Within r2SCAN with HSE06's shift, amorphous P5S85Se10 (remark: a learned potential made the glass) is found to have an index of refraction (n) for 1550 nm light of 2.130.
Within r2SCAN+rVV10, melt-quenched amorphous germanium-tellurium-sulfur (5 at.% Ge, 52 at.% Te and 43 at.% S) (remark: a learned potential made the glass) is found to have a dens. of 4.435 g/cm³, a Young's modulus of elasticity of 16.9 GPa, a mean coordination number of 2.24, a mean nearest-neighbour bond distance of 2.505 angstrom and a per-atom formation energy of 0.0720 eV atom⁻¹.
Within r2SCAN, amorphous iron-boron-carbon (81 at.% Fe, 10 at.% B and 9 at.% C) (remark: a learned potential made the glass) is found to have a dens. of 7.365 g/cm³, a mean coordination number of 12.2, a mean nearest-neighbour bond distance of 2.479 angstrom and a per-atom formation energy of 0.121 eV atom⁻¹.
Within a learned potential, melt-quenched amorphous Mg$_{20.9}$Si$_{20.9}$O$_{48.8}$N$_{9.3}$ is found to have a dens. of 2.740 g/cm³, a number density of atoms of 82.16 atoms/nm³ and an average cation coordination number of 4.401.